Computed values

SevenNet-l3i5 (machine-learned potential) predicts that ScNi6Bi (P4/mmm) has a modulus of rigidity (Hill average) of 49.69 GPa, a Hill-averaged Young's modulus of 134.0 GPa, a stiffness matrix element C11 of 218.7 GPa, a stiffness matrix element C12 of 102.3 GPa, a stiffness matrix element C13 of 122.4 GPa and a stiffness matrix element C33 of 194.3 GPa. PET-OMat-S (machine-learned potential) gives Tl₄Sb₃PS₄ (Cm) a modulus of rigidity (Hill average) of 4.70 GPa, a Hill-averaged Young's modulus of 12.94 GPa, a Poisson's ratio (Hill) of 0.376, a polycrystalline longitudinal sound velocity of 1.961 km/s, a speed of sound (shear waves, polycrystal) of 0.875 km/s and a Debye temperature from elastic constants of 94.35 K. MACE-MPA-0 (machine-learned potential) gives LuZnPO (R-3m) a modulus of rigidity (Hill average) of 53.34 GPa, a Hill-averaged Young's modulus of 137.8 GPa, a stiffness matrix element C11 of 190.0 GPa, a stiffness matrix element C12 of 75.60 GPa, a stiffness matrix element C13 of 65.40 GPa and a stiffness matrix element C33 of 197.2 GPa. PET-OMat-S (machine-learned potential) gives TiMnPtAl (F-43m) a modulus of rigidity (Hill average) of 104.1 GPa, a Hill-averaged Young's modulus of 264.3 GPa, a stiffness matrix element C11 of 322.4 GPa, a stiffness matrix element C12 of 125.0 GPa, a stiffness matrix element C44 of 108.0 GPa and a Poisson's ratio (Hill) of 0.269. PET-OMat-S (machine-learned potential) gives Rh (Fm-3m) a modulus of rigidity (Hill average) of 141.7 GPa, a Hill-averaged Young's modulus of 356.1 GPa, a stiffness matrix element C11 of 389.1 GPa, a stiffness matrix element C12 of 170.8 GPa, a stiffness matrix element C44 of 168.8 GPa and a Poisson's ratio (Hill) of 0.256. Measurements on it find a shear modulus of 153 GPa, a Young's modulus of 378.93 GPa (polycrystal, 298 K), a C11 of 413 GPa (single crystal), a C12 of 194 GPa (single crystal), a C44 of 184 GPa (fcc, 300 K) and a Poisson's ratio of 0.258. MACE-MPA-0+D3(BJ) (machine-learned potential) predicts that LiZrCoSi (F-43m) has a modulus of rigidity (Hill average) of 111.5 GPa, a Hill-averaged Young's modulus of 281.1 GPa, a stiffness matrix element C11 of 326.6 GPa, a stiffness matrix element C12 of 130.0 GPa, a stiffness matrix element C44 of 121.3 GPa and a Poisson's ratio (Hill) of 0.261. PET-OMat-S (machine-learned potential) predicts that Rh₂NiAl₄ (R-3m) has a modulus of rigidity (Hill average) of 65.13 GPa, a Hill-averaged Young's modulus of 170.5 GPa, a stiffness matrix element C11 of 247.8 GPa, a stiffness matrix element C12 of 105.8 GPa, a stiffness matrix element C13 of 101.7 GPa and a stiffness matrix element C33 of 227.4 GPa. MACE-MPA-0 (machine-learned potential) predicts that PtNi₂CuAl₄ (P4mm) has a modulus of rigidity (Hill average) of 49.29 GPa, a Hill-averaged Young's modulus of 134.7 GPa, a stiffness matrix element C11 of 201.7 GPa, a stiffness matrix element C12 of 148.8 GPa, a stiffness matrix element C13 of 158.1 GPa and a stiffness matrix element C33 of 183.1 GPa. PET-OMat-S (machine-learned potential) predicts that La3Pd2Ge2 (Immm) has a modulus of rigidity (Hill average) of 15.47 GPa, a Hill-averaged Young's modulus of 42.87 GPa, a Poisson's ratio (Hill) of 0.386, a polycrystalline longitudinal sound velocity of 3.410 km/s, a speed of sound (shear waves, polycrystal) of 1.469 km/s and a Debye temperature from elastic constants of 167.6 K. PET-OMat-S+D3(BJ) (machine-learned potential) predicts that Cs₄Ca₄AsPSb₂ (Ama2) has a modulus of rigidity (Hill average) of 9.74 GPa, a Hill-averaged Young's modulus of 25.03 GPa, a highest phonon frequency at q = 0 for the cell used in the calculation of 241.9 cm^-1, a relative energy E_rel (reference: I4mm ordering) of -3.706 meV/atom, a Poisson's ratio (Hill) of 0.286 and a polycrystalline longitudinal sound velocity of 2.943 km/s. BEEF-vdW predicts that In7PAs4Sb2 (R3m) has a modulus of rigidity (Hill average) of 21.75 GPa, a Hill-averaged Young's modulus of 55.69 GPa, a stiffness matrix element C11 of 74.44 GPa, a stiffness matrix element C12 of 28.03 GPa, a stiffness matrix element C13 of 23.09 GPa and a stiffness matrix element C33 of 82.47 GPa. SevenNet-l3i5 (machine-learned potential) gives Zr4SnC2Se (P-6m2) a modulus of rigidity (Hill average) of 64.20 GPa, a Hill-averaged Young's modulus of 167.6 GPa, a stiffness matrix element C11 of 225.2 GPa, a stiffness matrix element C12 of 92.94 GPa, a stiffness matrix element C13 of 104.2 GPa and a stiffness matrix element C33 of 236.9 GPa. MEAM (force field) gives FeCo₁₅Ni₄ (P4/mmm) a modulus of rigidity (Hill average) of 94.49 GPa, a Hill-averaged Young's modulus of 246.5 GPa, a stiffness matrix element C11 of 300.4 GPa, a stiffness matrix element C12 of 166.6 GPa, a stiffness matrix element C13 of 164.1 GPa and a stiffness matrix element C33 of 301.4 GPa. SevenNet-l3i5 (machine-learned potential) gives NaIn₂Br₃ (C2/c) (C2 ordered phase, 56% dissimilar pairs) a modulus of rigidity (Hill average) of 5.07 GPa, a Hill-averaged Young's modulus of 13.36 GPa, a highest phonon frequency at q = 0 for the cell used in the calculation of 116.4 cm^-1, a relative energy E_rel (reference: Immm ordering) of 3.342 meV/atom, a Poisson's ratio (Hill) of 0.317 and a polycrystalline longitudinal sound velocity of 2.216 km/s. SevenNet-l3i5 (machine-learned potential) gives SnRhF₆ (R-3) a modulus of rigidity (Hill average) of 22.57 GPa, a Hill-averaged Young's modulus of 56.67 GPa, a stiffness matrix element C11 of 62.00 GPa, a stiffness matrix element C12 of 11.28 GPa, a stiffness matrix element C13 of 36.19 GPa and a stiffness matrix element C33 of 73.93 GPa. SevenNet-l3i5 (machine-learned potential) gives HfMo₅ (Cmmm) a modulus of rigidity (Hill average) of 28.37 GPa, a Hill-averaged Young's modulus of 81.77 GPa, a Poisson's ratio (Hill) of 0.441, a polycrystalline longitudinal sound velocity of 4.943 km/s, a speed of sound (shear waves, polycrystal) of 1.607 km/s and a Debye temperature from elastic constants of 213.6 K.